Calculated properties

When Bi incorporated on the Mo sublattice (Bi_Mo) in molybdenite (MoS2) in P6_3/mmc, no. 194 is calculated with DD-RSH-CAM (remark: further charges may be stable), the (0/-) charge transition level above the VBM is 0.31 eV, the (0/-) charge transition level below the CBM is 1.04 eV, the (-/2-) charge transition level above the VBM is 1.33 eV and the (-/2-) charge transition level below the CBM is 0.02 eV. We ran r²SCAN on YFe2P2 in I4/mmm (remark: The state that began with all its spins parallel has lost its moments, and lies 7.1 meV per spin above this order in r2SCAN, which is far less than parallel spins do in the model. So its spins don't follow the model, and none of these values can be relied on) and found that its Néel point is 411 K and its maximum spin wave speed c_max is 150 km/s. We ran r2SCAN with spin–orbit coupling on RuCo3Y2 in R-3m, no. 166 and found that its orbital magnetic moment of yttrium with spins along c is -0.013 μ_B, its orbital magnetic moment of ruthenium with spins along c is 0.042 μ_B, its Y orbital magnetic moment (spin quantization axis along a) is -0.011 μ_B and its Ru orbital magnetic moment (spin quantization axis along a) is 0.038 μ_B. We ran r2SCAN+rVV10 shifted to the HSE06 gap on OsLi2Br6 in P-31m, no. 162 and found that its threshold energy for direct absorption of 10 per micrometer is 2.42 eV. We ran r²SCAN on Y4Sc3Rh2 in C2/m and found that its rhodium electric field gradient (Vzz) is 6.06 ×10²¹ V/m² and its EFG asymmetry parameter η at the Rh site is 0.13. When GaNiFeV in I-4m2, no. 119 is calculated with r2SCAN with spin–orbit coupling, the orbital magnetic moment of iron with spins along c is 0.027 μ_B and the Fe orbital magnetic moment (spin quantization axis along a) is 0.029 μ_B. When AgSbTe2 in P4/mmm, no. 123 is calculated with r2SCAN+rVV10, the hyperbolic bandwidth is 0.00 eV. When TcTaS4 in Pm, no. 6 is calculated with r2SCAN+rVV10 shifted to the HSE06 gap, the direct optical absorption coefficient α at λ = 589 nm is 32 per μm. When InCrCo2 Heusler alloy is calculated with r2SCAN with spin–orbit coupling, the magnetic anisotropy constant K is -0.18 MJ/m³ and the magneto-crystalline anisotropy energy E_MCA is -0.020 meV per magnetic atom. When positive charge carriers (holes) in SnZnLa2S5 in Cmc2_1, no. 36 is calculated with r2SCAN with spin–orbit coupling (remark: The undoped crystal's own electrons and holes change the coefficient by 10 μV/K or more up to 10¹⁹ per cm³ at 900 K, and the second set's often at heavier doping and lower temperature too. Those values hang on the gap, and on giving electrons and holes the same relaxation time. r2SCAN usually makes a gap too narrow. HSE06 gives these bands a gap of 1.09 eV), the max. power factor/τ (T = 900 K) is 31 ×10¹⁰ W/(m K² s). We ran r2SCAN with spin–orbit coupling on Co8MgY3 in R3m, no. 160 and found that its magnetic anisotropy constant K is 0.48 MJ/m³, its magneto-crystalline anisotropy energy E_MCA is 0.067 meV per magnetic atom, its μ₀H_a is 1.9 T, its magnetic hardness parameter κ is 1.21 and its theoretical maximum energy product is 82 kJ/m³. When MnLa2RaS5 in I4/mcm, no. 140 is calculated with r2SCAN with spin–orbit coupling, the orbital magnetic moment of manganese with spins along c is 0.006 μ_B and the Mn orbital magnetic moment (spin quantization axis along a) is 0.008 μ_B. When LaMg6Ag6 in Immm is calculated with r²SCAN, the electron population outside the atomic regions per formula unit is 0.20. When Sn incorporated on the In sublattice (Sn_In) in In2AuCuS4 in Fmm2, no. 42 is calculated with HSE, the (+/0) charge transition level above the VBM is 1.42 eV, the (+/0) charge transition level below the CBM is 0.34 eV, the (0/-) charge transition level above the VBM is 1.52 eV and the (0/-) charge transition level below the CBM is 0.23 eV. When Cu in an interstitial position (Cu_i) in Al0.4286O0.4286N0.1429 glass is calculated with HSE (remark: this method missed its lab check in oxides; a learned potential made the glass; often inside a band), the spread (1σ) across sites of the vertical defect level above Ev for charge +1 to +2 is 0.44 eV. When SrCu2GeS4 in P3221 is calculated with r²SCAN, the Fröhlich polaron coupling constant for holes is 1.11, the hole-polaron binding energy Eb is 30 meV and the effective mass of the hole polaron is 1.2 mₑ. When Pm incorporated on the Ba sublattice (Pm_Ba) in WBa2O3F4 in Cc, no. 9 (4a site at x = 0, y = 0.12, z = 0, growth conditions giving the lowest defect formation energy) is calculated with r2SCAN with HSE06 band edges (remark: further charges may be stable), the formation energy with the Fermi level at midgap is -0.81 eV. We ran r2SCAN with spin–orbit coupling on V5RhPt4 in P4/mmm and found that its magnetic anisotropy constant K is -0.56 MJ/m³ and its magneto-crystalline anisotropy energy E_MCA is -0.099 meV per magnetic atom. When AuPt2Ba6 in P-31m, no. 162 is calculated with r2SCAN+rVV10, the absolute value of the nuclear quadrupole coupling constant of gold is 19.1 MHz and the position of the highest-frequency peak in the gold NQR spectrum is 9.54 MHz. We ran r2SCAN+rVV10 on Y5Te2 in C2/c, no. 15 and found that its electronic DOS g(EF) is 0.72 per eV per atom and its band value of the electronic specific heat coefficient is 11.97 mJ/(mol K²). We ran r2SCAN+rVV10 on IrLa3Sb in Pnma, no. 62 and found that its iridium electric field gradient (Vzz) is 47.2 ×10²¹ V/m², its EFG asymmetry parameter η at the Ir site is 0.08, its absolute value of the nuclear quadrupole coupling constant of iridium is 931 MHz and its position of the highest-frequency peak in the iridium NQR spectrum is 466 MHz. When Gd incorporated on the Hf sublattice (Gd_Hf) in HfTl2Se3 in P2_1/m, no. 11 (under the most favorable growth conditions for the defect) is calculated with r2SCAN+rVV10 with HSE06 band edges, the defect formation energy of the 0 charge state for EF at the valence band edge is 0.11 eV and the defect formation energy of the -1 charge state for EF at the valence band edge is 0.12 eV. We ran r2SCAN with spin–orbit coupling on Mn2NiTe4 in C2/m, no. 12 and found that its orbital moment μL of Ni for spins parallel to [0.49 0 1] is 0.069 μ_B, its orbital moment μL of Mn for spins parallel to [0.49 0 1] is 0.050 μ_B, its orbital moment μL of Ni for spins parallel to [−0.57 0 1] is 0.053 μ_B and its orbital moment μL of Mn for spins parallel to [−0.57 0 1] is 0.047 μ_B. When Ce2RbS6 in Immm, no. 71 is calculated with HSE, the calculated Eg is 0.8 eV.